| Formula | Symmetry | Method | V/N [Å3/atom] |
|---|---|---|---|
| AgBiSn₂Te₄ | #10 | r²SCAN+rVV10 | 30.3 |